First-principles data

crystal  case  functional  remark  result
amorphous InGaZnO4 (cooled at 3 K/ps)  In atom (bonded to 5 O and 1 H; to 5 O without the defect; 2.04 Å from the defect) at interstitial H (charge -1; as H on metal; nearest metals In at 1.9 Å, In at 2.0 Å, Ga at 2.7 Å, Ga at 2.8 Å and Zn at 3.0 Å)  HSE06 on r²SCAN geometries  such values missed their lab check, which had only other elements; a learned potential made the glass; usually not the lowest form at this charge  QCC C_Q for In-115 92 MHz
amorphous In-Zn-O with In:Zn = 1:1  In atom (bonded to 6 O at 2.12 to 2.28 Å), defect-free, quenched sample 1  r2SCAN  such values missed their lab check, which had only other elements; a learned potential made the glass  QCC C_Q for In-115 -92 MHz; quadrupolar asymmetry parameter ηQ 0.67
amorphous oxide with a metal composition of In:Ga:Zn = 4:1:1  In atom (neighbours O at 2.08, 2.11, 2.17, 2.21 and 2.25 Å; nearest metal Zn at 3.15 Å; 2.44 Å from the defect) at an O vacancy (charge +2; the missing O was bonded to 3 In and 1 Zn; nearest metals Zn at 2.1 Å, In at 2.4 Å, In at 2.7 Å, In at 2.8 Å and Ga at 3.2 Å)  LAK on r²SCAN geometries  such values missed their lab check, which had only other elements; a learned potential made the glass; includes a lasting rearrangement of the glass  QCC C_Q for In-115 304 MHz; quadrupolar asymmetry parameter ηQ 0.33
amorphous oxide with a metal composition of In:Ga:Zn = 3:1:2  In atom (bonded to 6 O; 3.01 Å from the defect) at interstitial H (charge -1; as H on metal; nearest metals In at 1.8 Å, In at 2.0 Å, In at 2.8 Å, In at 3.0 Å and In at 3.4 Å)  HSE06 on r²SCAN geometries  such values missed their lab check, which had only other elements; a learned potential made the glass; usually not the lowest form at this charge; includes a lasting rearrangement of the glass  QCC C_Q for In-115 181 MHz
amorphous In-Ga-O with In:Ga = 1:1  In atom (bonded to 5 O; 2.99 Å from the defect) at interstitial H (charge +1; as a hydroxyl; nearest metals Ga at 2.5 Å, Ga at 2.6 Å, In at 2.7 Å, In at 3.0 Å and In at 3.0 Å)  LAK on r²SCAN geometries  such values missed their lab check, which had only other elements; a learned potential made the glass  QCC C_Q for In-115 -112 MHz
amorphous form of In2O3  In atom (bonded to 6 O at 2.11 to 2.24 Å), defect-free, quenched sample 3  r2SCAN  such values missed their lab check, which had only other elements; a learned potential made the glass  QCC C_Q for In-115 104 MHz; quadrupolar asymmetry parameter ηQ 0.27
amorphous oxide with a metal composition of In:Ga:Zn = 4:2:3  In atom (bonded to 6 O; 3.76 Å from the defect) at interstitial H (charge -1; as a hydroxyl; nearest metals In at 2.6 Å, In at 2.7 Å, In at 3.0 Å, Zn at 3.0 Å and In at 3.2 Å)  HSE06 on r²SCAN geometries  such values missed their lab check, which had only other elements; a learned potential made the glass; metals trap two of the electrons, and in HSE06 such forms are almost never as stable as charge +1  QCC C_Q for In-115 -218 MHz
amorphous In-Ga-Zn oxide (In:Ga:Zn = 3:1:1)  In atom (bonded to 5 O; to 6 O without the defect; 3.81 Å from the defect) at an O vacancy (charge +2; the missing O was bonded to 3 In and 1 Ga; nearest metals Ga at 2.1 Å, In at 2.5 Å, In at 2.5 Å, In at 2.7 Å and In at 3.3 Å)  HSE06 on r²SCAN geometries  such values missed their lab check, which had only other elements; a learned potential made the glass  QCC C_Q for In-115 245 MHz